Calculated properties

When Y2ZnRuO6 [P21/c] is calculated with r2SCAN, the E_form is -2.61 eV/atom.
When Cu3AsTe4 [I-42m] is calculated with r²SCAN+rVV10, the E_form is -0.04 eV/atom.
We ran r²SCAN+U on BaNi2HfO6 [Pmm2] and found that its E_form is -2.30 eV/atom.
We ran r2SCAN on AlSiCN [P3m1] and found that its E_form is -0.93 eV/atom.